DFT results

Formula & Space group & Functional & Remark & Bulk over shear modulus & Longitudinal sound speed [km/s] & Transverse sound speed [km/s] & Mean sound speed [km/s] & Debye temperature [K] & Minimum lattice thermal conductivity [W/(m K)] \\
\hline
Y₇RhBr₁₂ & R3̄, No. 148 & r²SCAN+rVV10 & - & 1.48 & 2.86 & 1.70 & 1.88 & 179 & 0.35 \\
Sc₈Cu₂Au & C2/m, No. 12 & r2SCAN & metallic, and in good metals electrons carry most of the heat & 2.09 & 4.80 & 2.60 & 2.90 & 312 & 0.73 \\
ZnAl₄O₇ & C2/c, No. 15 & r2SCAN & - & 2.84 & 7.85 & 3.84 & 4.32 & 572 & 1.7 \\
AgNiCrF₆ & P3̄1c, No. 163 & r²SCAN+U & - & 3.18 & 4.31 & 2.03 & 2.28 & 285 & 0.82 \\
Zr₃NiRhPtAl₃ & P6̄, No. 174 & r2SCAN & metallic, and in good metals electrons carry most of the heat & 2.63 & 5.54 & 2.78 & 3.12 & 362 & 0.94 \\
Tl2MoO4 & C2 & r2SCAN & - & 2.17 & 2.30 & 1.23 & 1.37 & 152 & 0.37 \\
Mo₂CrGa & Ama2, No. 40 & r2SCAN & metallic, and in good metals electrons carry most of the heat & 1.64 & 6.14 & 3.56 & 3.95 & 484 & 1.3 \\
Au2CuSi & Imm2 & r2SCAN & metallic, and in good metals electrons carry most of the heat & 4.40 & 3.54 & 1.48 & 1.67 & 195 & 0.56 \\
Y₃Mg₃PtCuAg & P6̄, No. 174 & r2SCAN & metallic, and in good metals electrons carry most of the heat & 2.98 & 4.08 & 1.96 & 2.21 & 234 & 0.57 \\
In4Sn3O12 & P1 & r2SCAN & - & 2.67 & 6.16 & 3.08 & 3.45 & 447 & 1.3 \\
BaCa3Ga2 & Cmmm & r2SCAN & metallic, and in good metals electrons carry most of the heat & 2.67 & 3.46 & 1.73 & 1.94 & 174 & 0.35 \\
FeSb₂F₈ & P1̄, No. 2 & r²SCAN+U+rVV10 & - & 2.51 & 3.42 & 1.75 & 1.96 & 240 & 0.65 \\